{"formula": "bare (10-10) β-Si3N4", "case": "surface Si atom (bonded to 3 N, and to Br of the adsorbate; 0.4 Å above the adsorbate-free surface's top heavy atom) beside reacted HBr (split into Br (on Si) and H (on N)), coverage 0.76 per nm²", "xc": "HSE06 ΔSCF on r2SCAN+rVV10 geometries", "remark": "its lab check passed, but had no case like this; other products may be lower", "Si 2p3/2 binding energy (referenced to the vacuum level of the adsorbate-free surface, calibrated to one measured line) [eV]": 108.08, "E_B(Si 2p3/2) − E_B(substrate Si 2p3/2) [eV]": 0.65}
{"formula": "step Al(CH3)2Cl* + CuI* → Al(CH3)2ClI* + Cu* on θ-CuAl2(101) terminated by Al/Cu", "xc": "harmonic transition-state theory on optB88-vdW//rev-vdW-DF2", "remark": "the same calculation in rev-vdW-DF2 missed its lab check on barriers; only an estimate, as no saddle converged; further bonds break past the saddle", "log10 of the forward rate coefficient in s⁻¹ per surface site at 200 °C, for unit coverages of the reactants": 7.1, "log10 of the forward rate coefficient in s⁻¹ per surface site at 300 °C, for unit coverages of the reactants": 7.9, "log10 of the forward rate coefficient in s⁻¹ per surface site at 400 °C, for unit coverages of the reactants": 8.5, "300 °C reverse rate constant per site at unit coverages, log10(k/s⁻¹)": 11.3}
{"formula": "a-In–Ga–Zn–O with cation ratio In:Ga:Zn = 4:1:1", "case": "In atom (bonded to 6 O; 3.34 Å from the defect) at interstitial H (charge +1; as a hydroxyl; nearest metals Ga at 2.6 Å, In at 2.6 Å, In at 2.8 Å, In at 3.0 Å and In at 3.3 Å)", "xc": "r2SCAN", "remark": "not checked against measurements; a learned potential made the glass; the structure isn't a minimum in HSE06; includes a lasting rearrangement of the glass; without the cell's charged background, about 0.2 eV higher per unit of positive charge; with the core hole its sign may differ", "In 1s BE shift (initial state only) vs. mean In BE of the defect-free film [eV]": -0.26, "ΔE_B(In 1s, initial state) with respect to the same site in the defect-free cell [eV]": 0.19}
{"formula": "oxygen vacancy in amorphous mixed Ga–Zn oxide, metal ratio Ga:Zn = 1:2", "case": "28 sampled sites that can trap electrons, Fermi level at the conduction band minimum", "xc": "HSE06", "remark": "a learned potential made the glass; not checked against measurements", "fraction of sites with stable charge state +2 [%]": 21}
{"formula": "amorphous indium-zinc oxide (1:5 In:Zn)", "case": "Zn atom (bonded to 4 O; 2.99 Å from the defect) at interstitial H (charge -1; as H on metal; nearest metals In at 1.8 Å, Zn at 1.8 Å, Zn at 2.8 Å, Zn at 2.9 Å and Zn at 3.0 Å)", "xc": "HSE06 on r2SCAN geometries", "remark": "such values missed their lab check; a learned potential made the glass; usually not the lowest form at this charge", "⁶⁷Zn quadrupole coupling C_Q (eQV_zz/h) [MHz]": 19.4}
{"formula": "fluorinated m-HfO2(001) with 7.6 bridging F/nm²", "case": "intact adsorbed PH3, coverage 0.95 per nm²", "xc": "r2SCAN on r2SCAN+rVV10 geometries", "remark": "one of several forms of this termination; the surface is metastable, as it has a lower form", "change in vacuum level on adsorption (after minus before) [eV]": -0.73}
{"formula": "4H-SiC", "sg": "P63mc, No. 186", "case": "interstitial silver atom (Ag_i), 4H polytype, charge 0, spin 1/2, about Cs symmetry, nucleus: C with 4 Si at 1.79 to 1.91 Å, 1.79 Å from the atom with the most spin", "xc": "r2SCAN on HSE06 geometries", "remark": "this charge is never the stable one", "atomic spin population (Voronoi partitioning) [electrons]": 0.039}
{"formula": "the reactant complex of the gas-phase ligand exchange Nb((CH3)3CN)(N(CH3)2)3 + Zn(C2H5)2 → Nb((CH3)3CN)(N(CH3)2)2(C2H5) + Zn(N(CH3)2)(C2H5)", "case": "singlet", "xc": "PW6B95-D3(BJ)//ωB97X-D3(BJ)", "remark": "not checked against measurements", "relative enthalpy at 298 K (vs. separated reactants) [kJ/mol]": -49.5}
{"formula": "missing O atom near the interface of noncrystalline SiO2 with the β-Ga2O3(010) surface", "case": "0.9 Å into the β-Ga2O3 from interface 1, at a site bonded to 3 Ga", "xc": "HSE06", "remark": "one site in one model; shallow levels aren't counted", "favoured charge state q at E_F = E_VBM of β-Ga2O3 [e]": 2, "stable charge state at E_F = CBM of β-Ga2O3 [e]": 0.00}
{"formula": "bare Si(100), with buckled dimers (p(2×2))", "case": "one impact of a neutral 25 eV C atom, incident along the normal, on a line that passes 1.79 Å from Si at the top and 0.84 Å from Si 1.4 Å below the top, slab at 0 K, at the moment of the greatest force on the projectile", "xc": "PBEsol on r2SCAN geometries", "remark": "not checked against measurements; one trajectory, not a mean", "potential energy change ΔE_pot from the resting slab and far-off projectile [eV]": 6.61}
{"formula": "ordered Hf0.5Zr0.5O2", "sg": "P21, No. 4", "case": "potassium-on-zirconium substitution (KZr), an ordered alloy", "xc": "r2SCAN with HSE06 band edges + a polaron self-interaction correction", "remark": "the host's gap may be too narrow; the carriers probably lie mostly on the host's atoms", "charge-state transition level (2−/3−) referenced to the VBM [eV]": 1.67, "charge-state transition level (2−/3−) under the CBM [eV]": 4.03}
{"formula": "a-In–Ga–Zn–O with cation ratio In:Ga:Zn = 1:2:1", "case": "Zn atom (bonded to 4 O; 2.90 Å from the defect) at interstitial H (charge +1; as a hydroxyl; nearest metals Zn at 2.4 Å, Ga at 2.5 Å, In at 2.7 Å, Zn at 2.8 Å and Zn at 2.9 Å)", "xc": "r2SCAN", "remark": "not checked against measurements; a learned potential made the glass; without the cell's charged background, about 0.2 eV higher per unit of positive charge; with the core hole its sign may differ", "Zn 1s BE shift (initial state only) vs. mean Zn BE of the defect-free film [eV]": 0.27, "ΔE_B(Zn 1s, initial state) with respect to the same site in the defect-free cell [eV]": -0.04}
{"formula": "alpha-Ga2O3", "sg": "R-3c", "case": "interstitial Au", "xc": "HSE06", "remark": "a lower state may be missing; spin-orbit coupling matters here, and is left out; less sure for a partly filled d or f shell; a charge may not be stable; the host's gap may be too narrow; the guest may have taken a host atom's site; this method missed its lab check", "charge-state transition level (3+/2+) referenced to the VBM [eV]": 2.30, "charge-state transition level (3+/2+) under the CBM [eV]": 2.34, "charge-state transition level (2+/+) referenced to the VBM [eV]": 2.50, "charge-state transition level (2+/+) under the CBM [eV]": 2.13}
{"formula": "α-quartz SiO2", "sg": "P3221, No. 154", "case": "sulfur-vacancy pair (SO–VO), charge -1, spin 1/2, about C1 symmetry, nucleus: O with 2 Si at 1.60 to 1.69 Å, 1.69 Å from the atom with the most spin", "xc": "HSE06", "remark": "a lower, rearranged state exists", "¹⁷O hyperfine coupling (A_xx + A_yy + A_zz)/3 [MHz]": -72.9, "¹⁷O anisotropic HFCC A_aniso (A∥ = A_iso + 2A_aniso) [MHz]": -14.0, "electric quadrupole interaction constant eQV_zz/h of O-17 [MHz]": -4.04, "η_EFG": 0.55, "atomic spin population (Voronoi partitioning) [electrons]": 0.088, "s-projected spin magnetization within the atom's PAW sphere [electrons]": 0.008}
{"formula": "cleavage of the Si–O bond in the cluster model Si(NH2)(OH)2–OSiH3 of silicon oxynitride by OH⁻ and N(CH3)4⁺ in water", "case": "3 further explicit waters, etchant at 1 mol/L, its parts already together, associative path", "xc": "ωB97M-V/SMD//B3LYP-D4", "remark": "this method missed its lab check", "third-intermediate (adduct) electronic energy relative to the reactants at infinite separation [kJ/mol]": -98.6, "E_elec rel. to isolated reactants (TS4, Si-O breaking) [kJ/mol]": -46.5, "E_el(product complex) − E_el(separated reactants) [kJ/mol]": -92.0}
{"formula": "Ni2Al3", "sg": "P-3m1", "case": "C migration by the interstitial mechanism, in the slowest direction, along [001]", "xc": "RPBE + harmonic transition-state theory on rescaled r2SCAN geometries and vibrations", "remark": "not checked against measurements", "common logarithm of the diffusion frequency factor D₀ in m²/s at 400 °C": -6.5}
{"formula": "surface reaction AlH2Cl_ads → AlH2_ads + Cl_ads on RuAl(110), Al/Ru termination", "xc": "optB88-vdW//rev-vdW-DF2", "remark": "the same calculation in rev-vdW-DF2 missed its lab check", "activation barrier relative to the adsorbed reactant [eV]": 0.99, "apparent activation energy relative to the gas-phase reactant [eV]": -2.67}
{"formula": "Fe6 cluster on Ag(111)", "case": "lowest flat-lying form", "xc": "r2SCAN+rVV10", "shortest intracluster Fe–Fe distance [angstrom]": 2.26, "shortest distance to a surface Ag atom [angstrom]": 2.57, "Σq_Bader over the cluster atoms [e]": 1.10, "sum of the Hirshfeld spin moments of the cluster atoms [μB]": 19.5, "energy to detach the cluster from the support with its shape held frozen (positive if bound) [eV]": 8.31}
{"formula": "amorphous In-Ga-Zn oxide (In:Ga:Zn = 1:1:4)", "case": "O atom (bonded to 1 In and 3 Zn at 1.93 to 2.18 Å), defect-free, quenched sample 5", "xc": "LAK on r2SCAN geometries", "remark": "such values missed their lab check; a learned potential made the glass", "¹⁷O QCC (C_Q) [MHz]": -3.71}
{"formula": "a-In–Ga–Zn–O with cation ratio In:Ga:Zn = 2:1:1", "case": "Zn atom (bonded to 4 O; 3.88 Å from the defect) at an O vacancy holding one H (charge -1; as H on metal; the missing O was bonded to 1 In, 2 Ga and 1 Zn; nearest metals Ga at 1.6 Å, Ga at 1.6 Å, Zn at 2.1 Å, In at 2.1 Å and In at 3.7 Å)", "xc": "LAK on r2SCAN geometries", "remark": "such values missed their lab check; a learned potential made the glass; it may ionize in a larger cell; metals trap two of the electrons, and in HSE06 such forms are almost never as stable as charge +1", "⁶⁷Zn quadrupole coupling C_Q (eQV_zz/h) [MHz]": -20.2}
{"formula": "diamond-cubic Ge", "case": "phosphorus-vacancy pair (PGe–VGe), at the measured lattice, charge -2, spin 1/2, about Cs symmetry, nucleus: Ge with 4 Ge at 2.46 to 2.53 Å, 2.53 Å from the atom with the most spin, mean of 2 alike", "xc": "DD-PBE0 on HSE06 geometries", "remark": "probably depends on the cell's size; sensitive to the k-mesh", "atomic spin population (Voronoi partitioning) [electrons]": 0.060}
{"formula": "AlF3", "case": "fluorine recoil atom, α-AlF3 structure, bonded to 2 Al, 176-atom cell at 0 K, kicked about 3° off [-1010], 78° from pointing at a bonded neighbour, on a line that passes 0.2 Å from the F atom 3.4 Å ahead, one trajectory after a recoil of 20.6 eV", "xc": "PBEsol on r2SCAN geometries", "remark": "not checked against measurements", "max. PE over trajectory frames (perfect lattice taken as zero) [eV]": 13.64}
{"formula": "aqueous oxidation of the Si-Si bond of SiH(OH)-SiH2 in the ring SiH(OH)(SiH2)3 (a cluster model of amorphous silicon) by HO2⁻", "case": "3 further explicit waters, etchant at 1 mol/L, multistep oxidation", "xc": "r2SCAN-D4/SMD//B3LYP-D4", "remark": "this method missed its lab check", "Δ‡G at 25 °C (greatest increase from the reactants or any preceding local minimum, counting those off the path) [kJ/mol]": 26.7}
{"formula": "a-In–Ga–Zn–O with cation ratio In:Ga:Zn = 1:4:1", "case": "Ga atom (bonded to 4 O; 3.96 Å from the defect) at an O vacancy (charge 0; the missing O was bonded to 3 Ga; nearest metals Ga at 1.5 Å, Ga at 1.6 Å, Ga at 2.6 Å, Ga at 3.5 Å and Zn at 3.5 Å)", "xc": "HSE06 on r2SCAN geometries", "remark": "such values missed their lab check; a learned potential made the glass; the sign means little, as η is near 1", "⁷¹Ga quadrupolar coupling constant C_Q [MHz]": -7.2}
{"formula": "polar o-ZrO2 co-doped on the cation sublattice with Ca (3.12%) and W (3.12%)", "case": "stress-free, one quasi-random Zr30CaWO64 cell", "xc": "r2SCAN", "remark": "not checked against measurements", "tr(ε_∞)/3": 5.05}
{"formula": "hydrogen interstitial defect in a-In-W-O, In/W = 14/1", "case": "mean over samples", "xc": "r2SCAN + transition-state theory", "remark": "a learned potential made the glass; the activation energy is too high, to judge by measurements on In-Ga-Zn oxides", "log10 of the effective defect diffusivity in cm²/s at 100 °C, Fermi level at the conduction band minimum, including trapping at charge -1": -18.2, "log10 of the effective defect diffusivity in cm²/s at 200 °C, Fermi level at the conduction band minimum, including trapping at charge -1": -14.8, "log10 of the effective defect diffusivity in cm²/s at 300 °C, Fermi level at the conduction band minimum, including trapping at charge -1": -12.5, "log10 of the effective defect diffusivity in cm²/s at 400 °C, Fermi level at the conduction band minimum, including trapping at charge -1": -10.9}
{"formula": "amorphous indium-gallium oxide (1:2 In:Ga)", "case": "O atom (bonded to 3 In; 3.90 Å from the defect) at interstitial H (charge +1; as a hydroxyl; nearest metals Ga at 2.4 Å, Ga at 2.5 Å, In at 2.6 Å, Ga at 2.9 Å and In at 3.3 Å)", "xc": "LAK on r2SCAN geometries", "remark": "such values missed their lab check; a learned potential made the glass; includes a lasting rearrangement of the glass", "¹⁷O QCC (C_Q) [MHz]": 5.16}
{"formula": "a-In–Ga–Zn–O with cation ratio In:Ga:Zn = 3:1:2", "case": "O atom (bonded to 2 In and 2 Zn; 3.80 Å from the defect) at an O vacancy holding two H (charge +2; as one H on metal and a hydroxyl; the missing O was bonded to 4 In; nearest metals In at 2.1 Å, In at 2.3 Å, In at 2.3 Å, In at 2.6 Å and Ga at 3.5 Å)", "xc": "r2SCAN", "remark": "not checked against measurements; a learned potential made the glass; without the cell's charged background, about 0.2 eV higher per unit of positive charge; with the core hole its sign may differ", "O 1s BE shift (initial state only) vs. mean O BE of the defect-free film [eV]": 0.12, "ΔE_B(O 1s, initial state) with respect to the same site in the defect-free cell [eV]": -0.06}
{"formula": "an extra Sr atom in hydrogenated amorphous silicon nitride (SiN:H) with 20% H", "case": "charge 0, mean over cells", "xc": "r2SCAN", "remark": "not checked against measurements; the glass is a bond-switching model; a lower path may be missing; the guest binds to a flaw of the glass in some cells", "barrier for 10 Å migration out of its deepest site [eV]": 3.28}
{"formula": "cubic Y2O3", "sg": "Ia-3, No. 206", "case": "nitrogen-vacancy pair (NO–VY), charge -3, spin 1/2, on the Y site with 6 O at a mean 2.28 Å, about C1 symmetry, nucleus: Y with 1 N at 2.23 Å and 5 O at 2.23 to 2.43 Å, 2.23 Å from the atom with the most spin", "xc": "HSE06", "atomic spin population (Voronoi partitioning) [electrons]": 0.001, "s-projected spin magnetization within the atom's PAW sphere [electrons]": -0.002, "PAW-sphere p spin population of the atom [electrons]": -0.001, "integrated d spin density inside the atomic PAW sphere [electrons]": -0.001, "f-orbital spin population in the atom's PAW sphere [electrons]": 0.003}
{"formula": "the reaction Ni(iPr-dad)2* → Ni(CH3CH(CH3)NCHCHNC(CH3)CH3)(iPr-dad)* + H* on Al/Ni-terminated NiAl(110) precovered with 21.9 Ni per nm²", "case": "1.64 nm² cell, iPr-dad: 1,4-diisopropyl-1,4-diazabutadiene", "xc": "optB88-vdW//rev-vdW-DF2", "remark": "the same calculation in rev-vdW-DF2 missed its lab check on clean surfaces' barriers; it binds differently on the clean surface", "coverage-induced shift of the transition-state energy from its clean-surface value, both relative to the gas phase [eV]": -1.41}
{"formula": "hafnon (HfSiO4)", "case": "tin-on-hafnium substitution (SnHf), net spin 1 μB at charge -1 and 0 μB at charge -2", "xc": "r2SCAN", "remark": "one charge is never the lowest (negative U); such values missed their lab check", "luminescence band width at 0 K for capture of a hole by the defect with charge -2 [eV]": 0.60}